## I⁺ fragment ion production via e⁻ + FeI(CO) → Fe(CO) + I⁺ + 2e⁻ in the gas phase
r2SCAN-D4//ωB97X-D3(BJ) results
remark: not checked against measurements; includes a large, rough spin-orbit shift; a ground state's spin is unsure
0 K thermochemical threshold energy: 14.03 eV

## the gas-phase dissociative electron attachment e⁻ + Ru(CO)(N2) → Ru(CO)⁻ + N2
ωB97M-V//ωB97X-D3(BJ) results
remark: not checked against measurements; unsure, as CCSD(T) disagrees
0 K thermochemical threshold energy: -0.15 eV

## the gas-phase ion-pair formation e⁻ + HCHO → HCO⁺ + H⁻ + e⁻
CCSD(T)//ωB97X-D3(BJ) results
remark: not checked against measurements
0 K thermochemical threshold energy: 11.13 eV

## gas-phase dissociative ionization e⁻ + AlCl2(NEtMe) → AlCl2⁺ + NEtMe + 2 e⁻
B2GP-PLYP-D3(BJ)//ωB97X-D3(BJ) results
remark: not checked against measurements
0 K thermochemical threshold energy: 11.80 eV

## electron-impact ion-pair formation of Sn⁺ and Br⁻ from gas-phase SnBr
B2GP-PLYP-D3(BJ)//ωB97X-D3(BJ) results
remark: not checked against measurements
0 K thermochemical threshold energy: 7.21 eV

## gas-phase EI fragmentation TaF2(OH) + e⁻ → [TaF(OH)]⁺ + F + 2e⁻
ωB97M-V//ωB97X-D3(BJ) results
remark: not checked against measurements
0 K thermochemical threshold energy: 14.04 eV

## reaction Ag(C2H4)(g) + e⁻ → Ag⁻(g) + C2H4⁺(g) + e⁻
r2SCAN-D4//ωB97X-D3(BJ) results
remark: not checked against measurements
0 K thermochemical threshold energy: 9.13 eV

## reaction Sn(NH2)3(g) + e⁻ → Sn(NH2)2(g) + NH2⁻(g)
CCSD(T)//ωB97X-D3(BJ) results
remark: not checked against measurements
0 K thermochemical threshold energy: 0.49 eV

## gas-phase dissociative ionization e⁻ + SnMe2I2 → SnMe2I⁺ + I + 2 e⁻
B2GP-PLYP-D3(BJ)//ωB97X-D3(BJ) results
remark: not checked against measurements
0 K thermochemical threshold energy: 9.61 eV

## gas-phase dissociative ionization e⁻ + c-C2H4O → C2H3O (SMILES [CH]1CO1) + H⁺ + 2 e⁻, parent molecule: ethylene oxide
r2SCAN-D4//ωB97X-D3(BJ) results
0 K thermochemical threshold energy: 17.81 eV

## gas-phase DEA reaction GeOI2 + e⁻ → GeI2 + O⁻
ωB97M-V//ωB97X-D3(BJ) results
remark: not checked against measurements
0 K thermochemical threshold energy: 1.94 eV

## dissociative attachment process e + SiHBrI → Br + SiHI⁻ in the gas phase
B2GP-PLYP-D3(BJ)//ωB97X-D3(BJ) results
remark: not checked against measurements
0 K thermochemical threshold energy: 1.23 eV

## gas-phase dissociative ionization e⁻ + InMe(NiPr2) → InMe + NiPr2⁺ (rearranged) + 2 e⁻
PBE0-D3(BJ)//ωB97X-D3(BJ) results
remark: not checked against measurements
0 K thermochemical threshold energy: 6.17 eV

## gas-phase dissociative ionization e⁻ + MgCpH → MgCp⁺ + H + 2 e⁻
ωB97M-V//ωB97X-D3(BJ) results
remark: not checked against measurements
0 K thermochemical threshold energy: 9.58 eV

## the gas-phase dissociative electron attachment e⁻ + SiH2FCl → SiH2F⁻ + Cl
B2GP-PLYP-D3(BJ)//ωB97X-D3(BJ) results
remark: not checked against measurements
0 K thermochemical threshold energy: 3.48 eV

## gas-phase dissociative electron attachment e⁻ + MoO2(acac) → MoO(acac) + O⁻, acac: acetylacetonato
ωB97M-V//ωB97X-D3(BJ) results
remark: not checked against measurements; a ground state's spin is unsure
0 K thermochemical threshold energy: 4.90 eV

## the gas-phase dissociative ionization e⁻ + GaMe2(OCH2CF3) → GaMe(OCH2CF3)⁺ + CH3 + 2 e⁻
PBE0-D3(BJ)//ωB97X-D3(BJ) results
remark: not checked against measurements
0 K thermochemical threshold energy: 9.68 eV

## gas-phase dissociative electron attachment e⁻ + Si(NMe2)3(NEtMe) → Si(NMe2)2(NEtMe)⁻ + NMe2
ωB97M-V//ωB97X-D3(BJ) results
remark: not checked against measurements
0 K thermochemical threshold energy: 3.18 eV

## the gas-phase dissociative electron attachment e⁻ + MoH2F3 → MoH2F2 + F⁻
CCSD(T)//ωB97X-D3(BJ) results
remark: not checked against measurements; a ground state's spin is unsure
0 K thermochemical threshold energy: 1.04 eV

## the gas-phase ion-pair formation e⁻ + Pd(allyl)F → Pd(allyl)⁺ + F⁻ + e⁻
PBE0-D3(BJ)//ωB97X-D3(BJ) results
remark: not checked against measurements
0 K thermochemical threshold energy: 7.46 eV

## the gas-phase dissociative ionization e⁻ + ReO3Br → ReO2Br + O⁺ + 2 e⁻
ωB97M-V//ωB97X-D3(BJ) results
remark: not checked against measurements
0 K thermochemical threshold energy: 19.49 eV

## the gas-phase ion-pair formation e⁻ + GeH2Br → GeH2⁺ (as loosely held pieces) + Br⁻ + e⁻
B2GP-PLYP-D3(BJ)//ωB97X-D3(BJ) results
remark: not checked against measurements
0 K thermochemical threshold energy: 8.00 eV

## gas-phase dissociative electron attachment e⁻ + SiH3(NMe2) → SiH3⁻ + NMe2
PBE0-D3(BJ)//ωB97X-D3(BJ) results
remark: not checked against measurements
0 K thermochemical threshold energy: 2.28 eV

## fragmentation of the vapor-phase ZrCl4(py) complex on electron capture into a ZrCl4⁻ ion and a pyridine molecule, py: pyridine
B2GP-PLYP-D3(BJ)//ωB97X-D3(BJ) results
remark: not checked against measurements
0 K thermochemical threshold energy: -0.45 eV